RPBE predicts that a 2-atom Pd cluster on θ-TaN(0001) with a full layer of NH in the sites of the next N (best structure from the search, no reaction with the substrate) (remark: the same calculation in r2SCAN+rVV10 missed its lab check; rests on an intact structure that is metastable against reacting with the surface; this method wrongly makes the bulk metal magnetic; the flat form may be barely stable, or a saddle; an idealized termination; the flat form isn't level) has an energy per atom relative to the bulk metal of 2.31 eV.

GGA-PBEsol predicts that Zn4/MoS2 monolayer, freestanding, with 1 in 16 top S atoms vacant (best structure from the search, no reaction with the substrate) (remark: the same calculation in r2SCAN+rVV10 missed its lab check) has an energy per atom relative to the bulk metal of 0.75 eV and a binding energy per atom against free atoms (positive if bound) of 0.84 eV.

r2SCAN+rVV10 predicts that Ti_3 on clean rutile TiO2(110) (best structure from the search, no reaction with the substrate) (remark: this method missed its lab check; rests on an intact structure that is metastable against reacting with the surface; the flat form may be barely stable, or a saddle; depends on the slab's thickness) has an energy per atom relative to the bulk metal of 0.00 eV and a binding energy per atom against free atoms (positive if bound) of 4.88 eV.

r2SCAN+rVV10 predicts that iron cluster (n = 5) on a monolayer MoTe2 support (best structure from the search, no reaction with the substrate) (remark: this method missed its lab check) has an energy per atom relative to the bulk metal of 2.18 eV and a binding energy per atom against free atoms (positive if bound) of 2.70 eV.

r2SCAN+rVV10 predicts that a cluster of 2 titanium atoms on hydroxylated monoclinic HfO2(-111) with terminal and bridging OH densities of 2.3 and 2.3 per nm² (putative ground state, reactive adsorption included) (remark: this method missed its lab check; it reacts with the surface, and a lower structure may well be missing) has an energy per atom relative to the bulk metal of 1.74 eV and a binding energy per atom against free atoms (positive if bound) of 3.14 eV.